crystal & symmetry & functional & magnetization M [Bohr magnetons per atom] \\
\hline
Rb3FeF6 & I4/mmm & DFT-PBEsol & 0.50 \\
NaNiO2 & P63/mmc & DFT-PBEsol & 0.24 \\